Calculated properties

[LDA] AuSbTe2 (#38): theoretical VBM–CBM gap = 0.0 eV
[PBEsol+DMFT] MnTiS8 (#89): theoretical VBM–CBM gap = 0.0 eV
[RS-DDH] C16H28N2O2Hg (#5) (remark: doubtful: the k-mesh, or the interpolation on it, may be too coarse): theoretical VBM–CBM gap = 6.4 eV
[HSE06+D3] C4F6 (R-3m), +1% biaxial strain in the (0001) plane: theoretical VBM–CBM gap = 7.7 eV
[CAM-B3LYP] Zn4MgS3Se2 (#160): theoretical VBM–CBM gap = 5.2 eV
[TM] AlInS2 (#8): theoretical VBM–CBM gap = 1.0 eV
[rev-vdW-DF2] bismuth monosulfide (#164): theoretical VBM–CBM gap = 0.0 eV
[HSE06] In2YRbBr6 (#146), (10-10) plane strained biaxially by +1.6%, remaining dimensions unchanged: theoretical VBM–CBM gap = 4.2 eV
[HSE06] MnAs2O6 (#162), ++− spin pattern: theoretical VBM–CBM gap = 3.1 eV
[GW (G0W0@HSE06)] In3Al2P3Sb2 (Imm2), +0.5% uniaxial strain along [100]: theoretical VBM–CBM gap = 1.3 eV
[HSE06] Y4Zn2Al (R-3m), on the lattice of Ca4Zn2Al: theoretical VBM–CBM gap = 0.0 eV
[PBEsol0] VLaS4 (#88): theoretical VBM–CBM gap = 2.2 eV
[LDA] rubidium hexafluoroscandate (#225): theoretical VBM–CBM gap = 6.3 eV
[N12] D022 Ni3V: theoretical VBM–CBM gap = 0.0 eV
[HSE12s] C6H12N3OP (#160), at 4 gigapascals: theoretical VBM–CBM gap = 5.6 eV
[AM05] In2GeS (#31): theoretical VBM–CBM gap = 0.0 eV
[SOGGA11] ZnPdRuMg2 (#44): theoretical VBM–CBM gap = 0.0 eV
[r2SCAN+SOC] NiRu3W2 (#8), +1.2% equibiaxial strain in (100): theoretical VBM–CBM gap = 0.0 eV
[HSE06] AlIrLa (#189): theoretical VBM–CBM gap = 0.0 eV
[AM05+SOC] Hg2PoTe (P4/mmm), +3% uniaxial strain along [110]: theoretical VBM–CBM gap = 0.0 eV
[LDA] 8H-silicon carbide, -2.4% equibiaxial strain in (11-20): theoretical VBM–CBM gap = 1.4 eV; vs experimental value: unstrained SiC (8H, P63mc): band gap = 2.86 eV (indirect, exciton gap)
[LDA] Pd7V3 (#12), NSP calculation: theoretical VBM–CBM gap = 0.0 eV
[GW (G0W0@PBE)] SiSn (#186): theoretical VBM–CBM gap = 0.6 eV
[PBEsol] Zn2Cu4SiGeS8 (#5), +3% uniaxial deformation along [010], cell otherwise fixed: theoretical VBM–CBM gap = 0.8 eV